Formula & Space group & System & Method & Remark & E_form [eV per atom] \\
\hline
ordered Cd0.2Mg0.8O & Cm & - & SevenNet-0 (machine-learned potential) & - & -2.31 \\
Ga4Al2P3Sb2As & Cm & - & PBE & - & -0.31 \\
W14TaMo & I-42m & - & LAK & doubtful: it includes the strain energy of another functional's geometry & 0.10 \\
orthorhombic NiGe & Pnma & - & LDA & doubtful: it includes the strain energy of another functional's geometry & -0.39 \\
WTiC2 & R-3m & - & PBEsol & doubtful: it includes the strain energy of another functional's geometry & -0.56 \\
ordered LiTa0.75Nb0.25O3 & R3 & - & PBE & - & -2.70 \\
In3GaAl2As2Sb4 & C2 & - & PBEsol & - & 0.01 \\
Ta2VC3 & I4/mmm & - & MACE-MPA-0 (machine-learned potential) & - & -0.58 \\
AlZr2NbO8 & I-4 & - & SevenNet-l3i5 (machine-learned potential) & - & -3.00 \\
Sb2Se3 & Pnma & sheet, 1 layer & PBE+D3(BJ) & - & -0.13 \\
TiVMo2S8 & P-1 & - & PET-OMat-S (machine-learned potential) & doubtful: it includes the strain energy of another functional's geometry & -0.82 \\
ordered K1.5Na0.5TeO3 & P-3 & - & SCAN & - & -1.67 \\
InGa2Al3P6 & Cm & - & PBEsol & - & -0.45 \\
TiAgAl2 & P4/mmm & - & PBEsol & - & -0.28 \\
InSbSeTe2 & R3m & sheet, 1 layer & PBE+D3(BJ) & - & -0.17 \\
ZrGe2SiO8 & Pmmm & - & AM05 & - & -2.15 \\